First-principles data

| Formula | Symmetry | System | Theory | Remark | Result |
|---|---|---|---|---|---|
| ordered Sc₀.₇₅In₀.₂₅N | I4/mmm | neutral Sc_In defect, 32-atom cell, from the pure elements | MACE-MPA-0 (machine-learned potential) | - | formation energy -4.68 eV |
| CsCl-type AlNi(110) slab | - | 10.2 Å film | GGA-PBE | - | density of states within about 0.2 eV of the Fermi level 0.494 states/eV per atom |
| ordered Mg₀.₅Cd₀.₅S₀.₅Se₀.₅(112̄0) slab | R3m | 6.2 Å film | GGA-PBEsol | - | ionization energy 5.98 eV |
| B₈FeMn(110) slab | P2/m | 10.0 Å film | r2SCAN meta-GGA | doubtful: it includes the strain energy of another functional's geometry | surface energy 1.94 J/m² |
| cubic Laves phase Ni₂Y | - | Ag_Ni defect, 1 in 16 | PET-OMat-S (machine-learned potential) | - | substitution energy 0.73 eV |
| InGaTe2 | - | Hg substituting for Ga in a sheet, 1 in 9 | GGA-PBE | - | calculated widest gap near the Fermi level 1.171 eV; calculated gap between filled and empty levels 0.000 eV |
| LuS | - | (001) thin film, about 11 Å thick, with Zr for the outermost Lu | DFT-LDA | - | work function 3.50 eV |
| Se₄SnTi | P3̄m1 | Bi_Se defect (next to 3 Sn), 25% Bi | r²SCAN+rVV10 | - | density of states within about 0.4 eV of the Fermi level 0.417 states/eV per atom |